Ga dangling bond back-bonded to three N atoms near the Si3N4/GaN(1-100) interface, 0.6 Å into the GaN from interface 1
functional: HSE06
remark: one site in one model; shallow levels aren't counted
equilibrium trap charge state with the Fermi level at E_v of GaN: 1 e
lowest-energy charge state with the Fermi level at the GaN CBM: 0.00 e

oxygen vacancy near the Al2SiO5/GaN(0001) interface, 3.3 Å into the amorphous Al2SiO5 from interface 1, the Ga face, (0001), of GaN against Al2SiO5, at a site bonded to 2 Al + 1 Si
functional: HISS
remark: one site in one model; shallow levels aren't counted; includes a wider rearrangement of the stack; a lower structure may be missing
equilibrium trap charge state with the Fermi level at E_v of GaN: 2 e
lowest-energy charge state with the Fermi level at the GaN CBM: 0.00 e

O vacancy near the SiO2/GaN interface, polar faces of GaN, 2.5 Å into the amorphous SiO2 from interface 1, the Ga face, (0001), of GaN against SiO2
functional: r2SCAN
remark: one site in one model; shallow levels aren't counted; the defect moves or rebonds away from this site
equilibrium trap charge state with the Fermi level at E_v of GaN: 2 e
lowest-energy charge state with the Fermi level at the GaN CBM: 0.00 e

a Ga vacancy with added 2 H near the interface of Al2O3 on GaN(0001), 0.8 Å into the GaN from interface 1, the Ga face, (0001), of GaN against Al2O3
functional: r2SCAN
remark: one site in one model; shallow levels aren't counted; includes a wider rearrangement of the stack
equilibrium trap charge state with the Fermi level at E_v of GaN: 4 e
lowest-energy charge state with the Fermi level at the GaN CBM: -1 e

an Al vacancy near the interface of pseudomorphic Al0.5Ga0.5N on GaN(0001), 1.0 Å into the Al0.5Ga0.5N from interface 2, the N face, (000-1), of GaN against Al0.5Ga0.5N, at a site bonded to 4 N
functional: TASK
remark: one site in one model; shallow levels aren't counted; the defect moves or rebonds away from this site
equilibrium trap charge state with the Fermi level at E_v of GaN: 3 e
lowest-energy charge state with the Fermi level at the GaN CBM: -3 e

an N vacancy with added F near the interface of pseudomorphic Al0.25Ga0.75N on GaN(0001), 1.6 Å into the Al0.25Ga0.75N from interface 2, the N face, (000-1), of GaN against Al0.25Ga0.75N
functional: HISS
remark: one site in one model; shallow levels aren't counted
equilibrium trap charge state with the Fermi level at E_v of GaN: 2 e
lowest-energy charge state with the Fermi level at the GaN CBM: 0.00 e